First-principles data

Formula & Theory & Remark & Transition-state energy for penetration relative to the free atom [eV] & Energy relative to an adatom on the pristine sheet at the transition state for passing through [eV] \\
\hline
one Ni atom on free-standing graphene with a six-atom hole (one ring) whose 6 rim atoms each carry one F & rev-vdW-DF2 on r2SCAN+rVV10 geometries & the same calculation in r2SCAN+rVV10 missed its lab check & -0.67 & 0.84 \\